First-principles data

Formula  Symmetry  Method  Remark  Electron-phonon resistivity ρe-ph at T = 295 K [μΩ cm]  Electron mean free path λ at 295 K, from the ρλ product and the phonon-limited resistivity [nm]
rock-salt YP  Fm-3m, #225  PBEsol + Boltzmann transport with electron-phonon scattering  the same calculation in r2SCAN missed its lab check  19.4  27.9